Formula & Space group & System & Functional & Remark & Result \\
\hline
Fe$_{2}$GeO$_{5}$ & Cmc2$_{1}$, no. 36 & - & DFT (r2SCAN) & - & net magnetic moment μ 0.0 μB per atom \\
B2 CuZn & - & under biaxial strain of -3.6% in the (110) plane & DFT (PBE) & - & electronic density of states near the Fermi level (within about 0.2 eV) 0.245 states/eV per atom; mean Fermi speed 13.16 10⁵ m/s; energy difference ΔE with respect to the unstrained lattice 26.54 meV per atom; average in-plane stress (tensile positive) -10.10 GPa \\
S$_{5}$Se$_{3}$Sn$_{4}$ & - & sheet, +2.4% equibiaxial in-plane strain & DFT (r2SCAN) & doubtful & ionization energy 6.6 eV \\
FNZr & F$\bar{4}$3m, no. 216 & +0.5% uniaxial strain parallel to [001] & DFT (PBEsol) & - & density 6.011 g/cm3; mean nearest-neighbour distance 2.234 angstrom; shortest F nearest-neighbour distance 2.234 angstrom; longest F–neighbour distance in the first coordination sphere 2.234 angstrom; ⟨ε$_{⊥}$⟩ -0.094 % \\